Simulation summary

Ti substituting for vanadium in sulvanite-type copper vanadium telluride (P4̄3m) (site fraction 1/4) was studied in HSE06, where its calculated energy separation between the highest filled and lowest empty states equals 0.000 eV. Within r2SCAN, a neutral Si interstitial in SnSi₂As₄ (P4̄2m) (28-atom host supercell) is found to have a calculated energy separation between the highest filled and lowest empty states of 0.000 eV. Ta substituting for Sn (next to 4 S and 2 Se) in Sn₃Nb₂S₆Se₄ (P1) (site fraction 1/6) was studied in r2SCAN+D3(BJ), where its calculated energy separation between the highest filled and lowest empty states equals 0.000 eV. Sn substituting for Ni (site 1 of 2) in IrNi₂MgO₆ (R3) (site fraction 1/8) was studied in HSE06 (remark: doubtful), where its calculated energy separation between the highest filled and lowest empty states equals 0.000 eV, its net spin magnetization integrated over the cell equals 4 Bohr magnetons and its highest spin magnetic moment among all atomic sites equals 1.606 Bohr magnetons. S substituting for N in AlY₄SiNO₈ (P2₁/c) (site fraction 1/4) was studied in mBJ, where its calculated energy separation between the highest filled and lowest empty states equals 2.677 eV. Within DD-PBE0, TlLiCs₂Cl₆ (Fm3̄m) is found to have a calculated energy separation between the highest filled and lowest empty states of 3.842 eV. Co substituting for Si (site 3 of 4) in ordered Ge₀.₂₅Si₀.₇₅ (P4̄m2) (site fraction 1/24) was studied in PBEsol (remark: doubtful: the moment doesn't fit the electron count, so bands are partly filled on this k-mesh), where its calculated energy separation between the highest filled and lowest empty states equals 0.000 eV. Within revPBE0, Rh substituting for Ag in AgGaTe2 (I-42d) (1 in 8) is found to have a calculated energy separation between the highest filled and lowest empty states of 0.000 eV. Within r2SCAN, Ga₄HgSb₄Se (Cm) is found to have a calculated energy separation between the highest filled and lowest empty states of 0.171 eV. Within SG4, Sb substituting for As (site 3 of 5) in Ga₂In₄PAs₅ (Pmm2) (site fraction 1/10) is found to have a calculated energy separation between the highest filled and lowest empty states of 0.000 eV. Within HISS, In substituting for Si (site 1 of 2) in α-SrSiO3 (C2/c) (1 in 6) (remark: doubtful: the k-mesh, or the interpolation on it, may be too coarse) is found to have a calculated energy separation between the highest filled and lowest empty states of 0.455 eV. Eu substituting for Gd in GdCuO2 (P63/mmc) (1 in 8) was studied in HSE06, where its calculated energy separation between the highest filled and lowest empty states equals 2.153 eV, its net spin magnetization integrated over the cell equals 55 Bohr magnetons and its highest spin magnetic moment among all atomic sites equals 6.838 Bohr magnetons. Within HISS, Ti substituting for Cr in chromium antimony triselenide (Pnma) (site fraction 1/8) is found to have a calculated energy separation between the highest filled and lowest empty states of 1.604 eV, a net spin magnetization integrated over the cell of 22 Bohr magnetons and a highest spin magnetic moment among all atomic sites of 3.224 Bohr magnetons. Cd substituting for Cu in chalcopyrite CuInS2 (I-42d) (25% Cd) was studied in PBEsol, where its calculated energy separation between the highest filled and lowest empty states equals 0.000 eV. A neutral Bi vacancy defect in In₂PBi (I4̄2d) (32-atom host supercell) was studied in BEEF-vdW, where its calculated energy separation between the highest filled and lowest empty states equals 0.000 eV. Within HSE06, neutral antisite Ge on the Si sublattice (site 6 of 6) in ordered Sn₀.₁₈₇₅Ge₀.₄₃₇₅Si₀.₃₇₅ (Cm) (48-atom host supercell) is found to have a calculated energy separation between the highest filled and lowest empty states of 0.083 eV.